DFT results

compound	space group	case	method	remark	result
PdSrSb₂O₆	R3, no. 146	-	DFT (LDA)	doubtful: it includes the strain energy of another functional's geometry	heat of formation -1.50 eV atom⁻¹
GaAlNBi	Pmn2₁, no. 31	-	r²SCAN+D3(BJ)	-	ρ 6.723 g/cm³; mean nearest-neighbour (NN) spacing 2.126 Å; a-axis length 3.191 Å; b-axis lattice constant 9.428 Å; length of lattice vector c 5.249 Å; average distance from the Bi site to its 3 nearest neighbors 2.829 Å
Cd₃MgS₃Se	Pmmm, no. 47	under biaxial strain of +0.75% in the (100) plane	optB88-vdW	-	volume per atom 21.2 Å3/atom
In₂F₃	C2/m, no. 12	-	evGW@r²SCAN	-	theoretical minimum direct energy gap 4.091 eV; 50th-percentile optical transition energy 6.793 eV
Rh₂CrTe₄	C2/m, no. 12	under biaxial strain of -1% in the (100) plane	DFT-PBEsol	-	a-axis length 12.84 Å; b-axis lattice constant 3.976 Å; length of lattice vector c 6.901 Å; ρ 8.483 g/cm³; mean nearest-neighbour (NN) spacing 2.645 Å; shortest Rh–neighbor distance in the first coordination shell 2.621 Å
Y2W	I4/mmm	at 2 GPa	HSE03	-	electronic DOS in a window of about ±0.2 eV centered on the Fermi energy 1.340 states/eV per atom; average vF 3.541 10⁵ m/s
1T-molybdenum disulphide	-	pressure: 2 GPa	HSEsol	-	theoretical energy gap 0.00 eV
C₄H₁₁NO₂	P2₁/c, no. 14	pressure: 3 GPa	HSE06+D3(BJ)	-	electron effective mass 1.16 m0